Calculated properties

When an H atom (neighbours Ga at 1.69 Å (which has 4 O), In at 2.21 Å (5 O); nearest O at 2.42 and 2.55 Å) at an O vacancy holding two H (charge +2; as one H on metal and a hydroxyl; the missing O was bonded to 1 In and 2 Ga; nearest metals Ga at 1.9 Å, Ga at 2.1 Å, In at 2.3 Å, Zn at 2.9 Å and Zn at 3.1 Å) in InGaZnO₄ in the amorphous state is calculated with LAK on r2SCAN geometries (remark: such values missed their lab check, which had only other elements; a learned potential made the glass; includes a lasting rearrangement of the glass), the C_Q (e²qQ/h) of ²H is 0.057 MHz and the quadrupolar asymmetry parameter ηQ is 0.23.